Simulation summary

r2SCAN gives hexagonal calcium nickel arsenide (CaNiAs) (P-6m2, No. 187) a C_abs/V of a small sphere in water (400–700 nm) of 34 μm²/μm³ and a C_abs/V of a small sphere in water (700–1350 nm) of 5.4 μm²/μm³.
r2SCAN predicts that gamma-Zn11Rh2 has a C_abs/V of a small sphere in water (400–700 nm) of 11 μm²/μm³ and a C_abs/V of a small sphere in water (700–1350 nm) of 5.3 μm²/μm³.
r2SCAN predicts that rhombohedral intermetallic Sc2Au4ZnSn (R-3m, No. 166) has a C_abs/V of a small sphere in water (400–700 nm) of 20 μm²/μm³ and a C_abs/V of a small sphere in water (700–1350 nm) of 4.1 μm²/μm³.
r2SCAN gives FeNiIr2 (I-4m2) a C_abs/V of a small sphere in water (400–700 nm) of 7.7 μm²/μm³ and a C_abs/V of a small sphere in water (700–1350 nm) of 2.8 μm²/μm³.
r2SCAN gives monoclinic intermetallic Mg3NiGa3 (C2/m, No. 12) a C_abs/V of a small sphere in water (400–700 nm) of 13 μm²/μm³ and a C_abs/V of a small sphere in water (700–1350 nm) of 4.3 μm²/μm³.
r2SCAN gives Ti6BP2 (P-62m) a C_abs/V of a small sphere in water (400–700 nm) of 14 μm²/μm³ and a C_abs/V of a small sphere in water (700–1350 nm) of 3.7 μm²/μm³.
r2SCAN gives tetragonal barium gold silicide (BaAu2Si) (I-42d, No. 122) a C_abs/V of a small sphere in water (400–700 nm) of 24 μm²/μm³ and a C_abs/V of a small sphere in water (700–1350 nm) of 5.9 μm²/μm³.
r2SCAN predicts that orthorhombic cerium iridium germanide (CeIrGe) (Pnma, No. 62) has a C_abs/V of a small sphere in water (400–700 nm) of 14 μm²/μm³ and a C_abs/V of a small sphere in water (700–1350 nm) of 4.9 μm²/μm³.
r2SCAN predicts that tetragonal intermetallic Pd15AgSn4 (P4/mmm, No. 123) has a C_abs/V of a small sphere in water (400–700 nm) of 15 μm²/μm³ and a C_abs/V of a small sphere in water (700–1350 nm) of 3.5 μm²/μm³.
r2SCAN gives orthorhombic intermetallic ScMg5 (Cmmm, No. 65) a C_abs/V of a small sphere in water (400–700 nm) of 14 μm²/μm³ and a C_abs/V of a small sphere in water (700–1350 nm) of 3.6 μm²/μm³.
r2SCAN+rVV10 predicts that monoclinic rubidium copper platinum selenide (RbCuPtSe3) (P21/m, No. 11) has a C_abs/V of a small sphere in water (400–700 nm) of 14 μm²/μm³ and a C_abs/V of a small sphere in water (700–1350 nm) of 2.8 μm²/μm³.
r2SCAN gives orthorhombic intermetallic Y2InAl2 (Cmmm, No. 65) a C_abs/V of a small sphere in water (400–700 nm) of 12 μm²/μm³ and a C_abs/V of a small sphere in water (700–1350 nm) of 4.7 μm²/μm³.
r2SCAN predicts that cubic strontium palladium arsenide (Sr2Pd21As6) (Fm-3m, No. 225) has a C_abs/V of a small sphere in water (400–700 nm) of 20 μm²/μm³ and a C_abs/V of a small sphere in water (700–1350 nm) of 4.6 μm²/μm³.
r2SCAN predicts that hexagonal intermetallic Mo2MnFe3 (P63/mmc, No. 194) has a C_abs/V of a small sphere in water (400–700 nm) of 10 μm²/μm³ and a C_abs/V of a small sphere in water (700–1350 nm) of 3.1 μm²/μm³.
r2SCAN predicts that Ca2Pd4GeSb3 (P-4m2) has a C_abs/V of a small sphere in water (400–700 nm) of 31 μm²/μm³ and a C_abs/V of a small sphere in water (700–1350 nm) of 5.4 μm²/μm³.
r2SCAN predicts that hexagonal intermetallic PdCd2Ga (P63/mmc, No. 194) has a C_abs/V of a small sphere in water (400–700 nm) of 13 μm²/μm³ and a C_abs/V of a small sphere in water (700–1350 nm) of 4.1 μm²/μm³.